Computed values

Task: estimate the r²SCAN + spin-orbit coupling + Boltzmann transport with a constant mean free path result for YCoSi2 (Cmcm) (r2SCAN-relaxed structure, c < a < b) (remark: the same calculation in r2SCAN missed its lab check; so anisotropic that a polycrystal's value can lie far from the mean).
Answer: ordinary weak-field Hall coefficient at 295 K (negative if electron-like) (field along a) 2.55 ×10⁻¹⁰ m³/C, ordinary weak-field Hall coefficient at 295 K (negative if electron-like) (field along b) 0.659 ×10⁻¹⁰ m³/C, ordinary weak-field Hall coefficient at 295 K (negative if electron-like) (field along c) 1.82 ×10⁻¹⁰ m³/C and ordinary weak-field Hall coefficient at 295 K (negative if electron-like) (averaged over directions) 1.68 ×10⁻¹⁰ m³/C

Q: What does DFT (r2SCAN) give for interstitial Au (Au_i) diffusion in MoSi2 (I4/mmm) (remark: not checked against measurements; may not be converged with the cell's size)?
A: The solution energy at the highest saddle (against bulk Au) is 7.40 eV.

Q: What does PBEsol on r²SCAN geometries give for interstitial Na in amorphous Na2Si2O5 (+1 charge state, Fermi level at the middle of the gap, averaged over supercells using the most stable site in each) (remark: not checked against measurements; a learned potential made the glass)?
A: The solution energy (against bulk Na) is -1.28 eV and the solution energy (against a free Na atom) is -2.43 eV.

Task: estimate the a mean-field microkinetic model on r²SCAN+rVV10//rev-vdW-DF2 (worse than guessing on published processes) result for CoSi2 growth on the Si-terminated CoSi2(111) surface by thermal ALD with sequential pulses of Co(iPr-MeAMD)2 and then SiH3Cl (doses: 10 Pa for 2 s then 100 Pa for 10 s, with 5 s purges, iPr-amd: N,N'-diisopropylacetamidinate) (remark: this model missed its lab check; growth from the precursor alone may be false; the precursor already loosens a ligand as it lands; the model has no sink for the precursor's carbon, so any that stays limits growth; some by-products' volatility is assumed; the precursor may be bound too weakly, as this method favours another spin; saturation is unsure, as dense layers rebuild the surface; no growth of CoSi2, with solid C favoured; that may be false, as this functional puts deposition too far uphill).
Answer: net Co growth per cycle (100 °C) 0.00 atoms/nm² and net Si growth per cycle (100 °C) 0.00 atoms/nm²

Task: estimate the B2GP-PLYP-D3(BJ)//ωB97X-D3(BJ) result for gaseous MgClBr (name: bromochloromagnesium).
Answer: vertical ionization energy 10.92 eV

Task: estimate the PBEsol on rescaled r²SCAN geometries result for an interstitial F atom (F_i) in TaN (P-6m2) (energetically preferred site, F with 3 Ta and 6 N neighbors, HF as the F source, H2 released) (remark: not checked against measurements).
Answer: solution energy (without zero-point energy) 4.07 eV and solution energy (with zero-point energy from r2SCAN) 4.07 eV

Task: estimate the transition-state theory on optB88-vdW//r²SCAN+rVV10 result for the reaction aniline → NHPh* + H* (by N-H scission, opening one of the surface's Si-Si bonds) on H–Si(110) (every top-layer Si singly H-terminated) (1.25 nm² surface unit cell, gas-phase pressure of 10 Pa) (remark: r2SCAN+rVV10 missed its lab check on sticking probabilities).
Answer: Arrhenius activation energy of the reaction from the adsorbed state (250 °C) 1.43 eV, log10 of the rate constant of the reaction from the adsorbed state in s⁻¹ (250 °C) -2.3, log10 of the reverse rate constant in s⁻¹ (250 °C) 1.0 and log10 of the forward rate per site in s⁻¹, ignoring the reverse reaction (250 °C) -9.6

Task: estimate the r²SCAN ΔSCF on r²SCAN+rVV10 geometries result for a Si atom (in C3H9Si; bonded to 3 C, and to O of the surface) of reacted SiMe3Cl (split into C3H9Si (on O) and Cl (on In)) on amorphous InGaZnO4 surface with OH at an areal density of 6.9 nm⁻² (θ = 0.86 nm⁻²) (remark: not checked against measurements; one small patch, and a learned potential made the glass; the surface is metastable, as it has a lower form; other products may be lower).
Answer: core-level Si 2p3/2 binding-energy shift (relative to Si bonded to 3 C and Cl in gaseous SiMe3Cl) -0.78 eV, initial-state part of the Si 2p3/2 shift (relative to Si bonded to 3 C and Cl in gaseous SiMe3Cl) -0.01 eV and final-state (screening) part of the Si 2p3/2 shift (relative to Si bonded to 3 C and Cl in gaseous SiMe3Cl) -0.77 eV

Q: What does RPBE give for Pd3 cluster on Ru(0001) (lowest-energy structure found, unreacted with the surface) (remark: the same calculation in r2SCAN+rVV10 missed its lab check; this method wrongly makes the bulk metal magnetic)?
A: The energy per atom relative to the bulk metal is -0.11 eV.

Task: estimate the r²SCAN+rVV10 result for Br-adsorbed Al(111) (θ = 10.9 Br/nm², initially adsorbate-free surface) (0.83 nm² slab cell) (remark: a rebuilt layer, which a real surface needn't reach).
Answer: mean Bader charge before the modification (surface Al bonded to 1 Br of the added atoms) 0.01 e, mean Bader charge after the modification (surface Al bonded to 1 Br of the added atoms) 0.36 e, mean length of the intact back bonds to Al before the modification (surface Al bonded to 1 Br of the added atoms) 2.835 Å and mean length of the intact back bonds to Al after the modification (surface Al bonded to 1 Br of the added atoms) 2.836 Å

Task: estimate the HSE06 on r²SCAN geometries result for interstitial Li in amorphous SiO2 (+1 charge state, Fermi level at the middle of the gap, averaged over supercells using the most stable site in each) (remark: not checked against measurements; a learned potential made the glass).
Answer: solution energy (against a free Li atom) -3.56 eV

Q: What does DFT (PBEsol) give for randomly placed Al vacancies in Al2Y (Fd-3m) (5.9 defects per 100 lattice sites, i.e. 9% of the Al sublattice)?
A: The density of states at the Fermi level is 0.67 states/(eV atom).